When V2MoO4 [#74] is calculated with r²SCAN+U, the magnetic moment per atom is 0.3 μB/atom.

We ran r2SCAN meta-GGA on CuBeAlWN4 [#82] and found that its magnetic moment per atom is 0.0 μB/atom.

We ran r2SCAN meta-GGA on Mg2Fe2Re2O9 [#165] and found that its magnetic moment per atom is 0.0 μB/atom.

We ran r2SCAN meta-GGA on YMgIr2BeZn [#8] and found that its magnetic moment per atom is 0.0 μB/atom.